Simulation summary

r²SCAN+rVV10 predicts that the reaction SiH2Cl2(g) → SiHCl2* + H* (dissociative adsorption) at the two atoms of one dimer (bare Si and bare Si) on bare Si(001)(2×1) in a four-dimer periodic model (1.18 nm² slab cell) has a transition-state interatomic distance of the Si–Si bond made in the reaction of 3.06 Å, a transition-state interatomic distance of the H–Si bond made in the reaction of 1.70 Å, a d(Si–H) at the TS (bond cleaved) of 1.61 Å and a lower bound on the imaginary vibrational wavenumber of the transition state of 167 cm⁻¹.